DFT results

Within r2SCAN ΔSCF on r2SCAN+rVV10 geometries, a Si atom (in C8H11O2Si; bonded to 2 O and C, and to O of the surface) of the adsorbed product of the step O-H* + SiPh(OMe)3 → O-SiPh(OMe)2* + MeOH on OH-terminated amorphous SiO₂ (4.1 OH nm⁻²) (adsorption density 0.69 nm⁻²) (remark: its lab check passed, but had no case like this; one small patch, and a learned potential made the glass; the surface is metastable, as it has a lower form; the product may have lower forms) is found to have a core-level Si 2p3/2 binding energy (from the vacuum level of the adsorbate-free surface, calibrated to one measured line) of 107.79 eV, a core-level Si 2p3/2 binding-energy shift (relative to the substrate's own line) of -1.07 eV, an initial-state part of the Si 2p3/2 shift (relative to the substrate's own line) of -0.93 eV and a final-state (screening) part of the Si 2p3/2 shift (relative to the substrate's own line) of -0.14 eV.

Within r2SCAN ΔSCF on r2SCAN+rVV10 geometries, a surface Si atom (bonded to 3 Si, and to Hf of the adsorbate; level with the adsorbate-free surface's top heavy atom) beside the adsorbed product of the step Si-H* + HfBr4 → Si-HfBr3* + HBr on H-terminated Si(100)-(2×1) (one H per dimer atom) (adsorption density 0.85 nm⁻²) (remark: its lab check passed, but had no case like this; the product may have lower forms) is found to have a core-level Si 2p3/2 binding energy (from the vacuum level of the adsorbate-free surface, calibrated to one measured line) of 103.63 eV, a core-level Si 2p3/2 binding-energy shift (relative to the substrate's own line) of -0.22 eV, an initial-state part of the Si 2p3/2 shift (relative to the substrate's own line) of -0.27 eV and a final-state (screening) part of the Si 2p3/2 shift (relative to the substrate's own line) of 0.05 eV.